compound	symmetry	system	theory	remark	result
bare copper(111)	-	H2 adsorbed on a full inhibitor layer of pyrrole (bound by pyrrole → C4H4N* + ½ H2; 4.0 per nm²), at a gas pressure of 10 Pa, in a 1.48 nm² simulation cell	transition-state theory on optB88-vdW//r²SCAN+rVV10	r2SCAN+rVV10 missed its lab check on layers' densities and losses	log10(equilibrium coverage) of the molecularly adsorbed species at 250 °C, as a fraction of sites and with reactions neglected -6.8
the gas-phase reaction Cr(guan)3 → Cr(guan)2 + guan	-	guan: N,N'-diisopropyl-2-dimethylamidoguanidinato	PBE0-D3(BJ)	-	Cr-L bond length in the reactant (L = leaving ligand, bound through N) 2.075 Å; Σ(Wiberg-Mayer bond orders) to the leaving ligand 0.81; net charge on the dissociating ligand in the undissociated reactant from Bader analysis -0.59 e; electronic dissociation energy with fragments kept at their geometries in the reactant 449 kJ mol⁻¹
amorphous HfO2 with 6.7 OH/nm²	-	reaction [I]* + HfCp(NMe2)3 → NMe2* + [I]Hf(C5H5)(NMe2)2 (HfCp(NMe2)3 = (cyclopentadienyl)tris(dimethylamido)hafnium) at a full inhibitor layer of iodoethane (bound by EtI → C2H5* + I*; 1.7 per nm²), slab cell with a surface area of 1.19 nm²	HSE06-D3(BJ)//r²SCAN+rVV10	not checked against measurements; from a constrained structure, not a true saddle; one patch of a glass that a learned potential made	ETS relative to the separated reactants 0.09 eV; Ea from the adsorbed state 1.26 eV
reaction Ni(iPr-amd)2* → Ni(CH3CH(CH3)NC(CH2)NCH(CH3)CH3)(iPr-amd)* + H* on Ni/Si-terminated NiSi(111) precovered with 2.6 H per nm²	-	1.54 nm² cell, iPr-amd: N,N'-diisopropylacetamidinate	rev-vdW-DF2	the layer rearranges into a higher form than its reference, and a lower one may exist	TS C···H distance (bond cleavage) 1.85 Å; modulus of the imaginary harmonic frequency of the transition structure on a rigid slab 66 cm^-1; Bader charge on the adsorbate in the transition state (net) -2.17 e; change in forward activation energy on including zero-point energy -0.16 eV
gas-phase dissociation Rh(iPr-amd)(CO)2⁺ → Rh(CO)2⁺ + iPr-amd	-	iPr-amd: N,N'-diisopropylacetamidinato	ωB97M-V//ωB97X-D3(BJ)	not checked against measurements; a ground state's spin is unsure	dissociation energy (T = 0 K) 4.58 eV
amorphous SiO2 with 4.1 OH/nm²	-	reaction O-H* + hexyne → O-(hexyne·H)* (hexyne = 3-hexyne), at a gas pressure of 10 Pa, in a 1.45 nm² simulation cell	transition-state theory on HSE06-D3(BJ)//r²SCAN+rVV10	r2SCAN+rVV10 missed its lab check on sticking probabilities; one patch of a glass that a learned potential made; the slab has a lower form	base-10 logarithm of the per-site net rate in s⁻¹ at 150 °C, assuming no competing reactions -11.0; base-10 logarithm of the per-site net rate in s⁻¹ at 250 °C, assuming no competing reactions -9.2; base-10 logarithm of the per-site net rate in s⁻¹ at 350 °C, assuming no competing reactions -7.9; base-10 logarithm of the per-site net rate in s⁻¹ at 450 °C, assuming no competing reactions -7.0
Me2S2 adsorbed on hydroxylated α-Al2O3(0001), with 15.3 bridging OH per nm²	-	coverage 0.73 per nm², intact	RPBE-D3//r²SCAN+rVV10	not checked against measurements	adsorption energy (negative if bound) -0.62 eV
reaction Rh(cyclo[CCHCHCHCH])(CO)2* → Rh(CO)2* + cyclo[CCHCHCHCH]* on Si-terminated MnP-type RhSi(011) (axes b < a < c)	-	-	RPBE//rev-vdW-DF2	-	activation energy (Ea) relative to the adsorbed reactant state 0.64 eV
a-InGaZnO4 (cooling rate 270 K/ps)	-	Zn atom (bonded to 3 O; to 4 O without the defect; 2.52 Å from the defect) at an O vacancy holding two H (charge +2; as one H on metal and a hydroxyl; the missing O was bonded to 1 In, 1 Ga and 2 Zn; nearest metals Ga at 1.8 Å, In at 2.1 Å, Zn at 2.4 Å, Zn at 2.5 Å and In at 3.5 Å)	HSE06 on r²SCAN geometries	such values missed their lab check; a learned potential made the glass	QCC C_Q for Zn-67 51.0 MHz
the gas-phase reaction WBr5 → WBr4 + Br	-	-	ωB97M-V//PBE0-D3(BJ)	spin-orbit coupling is treated only roughly	bond dissociation enthalpy at 298 K 171.1 kJ mol⁻¹; ΔG (298 K, 1 bar) 131 kJ mol⁻¹; ΔG (500 K, 1 bar) 105 kJ mol⁻¹; ΔG (700 K, 1 bar) 79 kJ mol⁻¹
hydroxylated monoclinic ZrO2(-111), with 4.5 bridging OH per nm²	-	surface O atom (bonded to Zr, and to Zr of the adsorbate; accepting an H bond from O; 0.4 Å above the adsorbate-free surface's top heavy atom) beside the adsorbed product of the step O-Zr(NMe2)3* + H2O → O-Zr(NMe2)2(OH)* + HNMe2 (earlier: Zr(NMe2)4 binds at O-H and loses NMe2 as HNMe2), coverage 0.75 per nm²	r²SCAN on r²SCAN+rVV10 geometries	the product may have lower forms	ground-state Bader charge of O -1.24 e; Q_Bader of O (final state, incl. core-hole charge) -0.76 e
gaseous Ru(CO)4	-	name: tetracarbonylruthenium	ωB97M-V without VV10//ωB97X-D3(BJ)	not checked against measurements	mean static electronic polarizability ⟨α⟩ 15.3 Å³
bilayer van der Waals heterostructure of SnS2 on GaSe in the antiparallel AbbA CbA configuration	-	site letters run upward, cations lowercase and anions uppercase, layers constrained to equal in-plane lattice constants	optB86b-vdW	not checked against measurements	valence band maximum with respect to the top-surface vacuum level -6.055 eV; E_CBM − E_vac (top side) -5.464 eV
gas-phase reaction WO(OEt)4 → WO(OEt)3 + OEt	-	-	a collision-limit estimate on ωB97M(2)//PBE0-D3(BJ)	not checked against measurements	log10 of an upper bound on the high-pressure rate constant in s⁻¹ at 200 °C -20.3; log10 of an upper bound on the high-pressure rate constant in s⁻¹ at 300 °C -13.1; log10 of an upper bound on the high-pressure rate constant in s⁻¹ at 400 °C -8.0
Si(111), with one H on each top Si atom, then modified (H replaced by Cl: 5.2 per nm²)	-	recoil ejection of SiCl from the surface, kick along the outward normal to the group SiCl as a whole, which has 3 Si-Si bonds to the surface and whose Si lies 2.07 Å below the highest atom, 1.15 nm² cell at 0 K	r²SCAN+rVV10 on r²SCAN geometries	the same calculation in r2SCAN missed its lab check on differences between elements' cohesive energies	unrelaxed removal energy of neutral SiCl (all atoms fixed) 6.48 eV
Al(CH3)2Cl + CoCl2 → Al(CH3)2Cl2 + CoCl reaction with all species adsorbed on Al/Co-terminated CoAl(110)	-	-	rev-vdW-DF2	this method missed its lab check; close to its periodic image, so may depend on the cell's size; only an estimate, as no saddle converged	activation energy Ea (reference: reactants adsorbed separately) 0.25 eV
bare tungsten(110)	-	tetraisopropoxohafnium adsorbed on a full inhibitor layer of (dimethylamino)trimethylsilane (bound by SiMe3(NMe2) → SiC5H14N* + ½ H2; 2.0 per nm²), slab cell with a surface area of 1.48 nm²	r²SCAN+rVV10	-	smallest separation between an Hf atom of the molecule and an H atom of an inhibitor 3.41 Å; Δz of the precursor's Hf from the undisturbed layer's top heavy atom, positive above it 2.4 Å; adsorbate net charge from Bader analysis -0.02 e
SiClF* → SiCl* + F* on Ru/Si-terminated RuSi(110) with the CsCl structure	-	-	harmonic transition-state theory on RPBE//rev-vdW-DF2	-	log₁₀ of the forward rate constant kf (s⁻¹) at 200 °C 4.5; log₁₀ of the forward rate constant kf (s⁻¹) at 300 °C 5.9; log₁₀ of the forward rate constant kf (s⁻¹) at 400 °C 6.9; log10 of the backward rate constant in site⁻¹ s⁻¹ at 300 °C and unit coverages 11.1
the reaction Al(acac)* → Al* + acac* on Rh(111)	-	acac: acetylacetonate	r²SCAN+rVV10//rev-vdW-DF2	this method puts whole depositions too far uphill; the slab's lower magnetic state isn't used	energy change of the surface reaction, each species adsorbed on its own 1.13 eV
an O vacancy near the interface of amorphous Al2O3 on amorphous In3GaZn2O8	-	0.6 Å into the amorphous In3GaZn2O8 from interface 2, at a site bonded to 1 Al + 1 Ga + 1 In	r2SCAN	one site in one model; not converged with the cell's size; a lower structure may be missing; the same calculation in HSE06 missed its lab check	effective correlation energy U_eff at charge state +1 -0.37 eV
BaPdAs	P-6m2	-	RPBE + Boltzmann transport with electron-phonon scattering	the same calculation in r2SCAN missed its lab check; without dispersion, so weakly bound layers or chains may lie too far apart	a-axis phonon-limited resistivity at 295 K 24.9 μΩ-cm; electrical resistivity due to phonon scattering at 295 K, current along c 403 μΩ-cm; phonon-limited electrical resistivity at 295 K from the direction-averaged conductivity 36.2 μΩ-cm; phonon-limited electron mean free path at 295 K, calculated as ρλ divided by the phonon-limited resistivity 4.30 nm
zb-GaN:Sc with Sc on 20.8% of cation sites	-	zero stress, one Ga38Sc10N48 special quasirandom structure (SQS)	PBEsol	the same calculation in HSE06 missed its lab check	theoretical energy gap (counting any defect levels) 2.3 eV
gaseous AlMe3(AsH3)	-	name: (arsine)trimethylaluminium	B2GP-PLYP-D3(BJ)//ωB97X-D3(BJ)	not checked against measurements	vertical IE 9.16 eV; first adiabatic ionization energy 8.17 eV; adiabatic EA with the anion optimized to a complex of weakly interacting fragments 0.34 eV; vertical detachment energy (VDE) of the anion as a loosely bound fragment complex 2.69 eV
W impurity at the (20-21) symmetric tilt boundary with [1-210] tilt axis in hexagonal close-packed Ru	-	optimal segregation site, A = 0.72 nm² per solute atom	r2SCAN	-	distance between the tungsten solute and its closest ruthenium neighbor 2.67 Å; net Bader charge of the W solute 0.89 e; atomic volume of the W solute (Voronoi) 14.8 Å³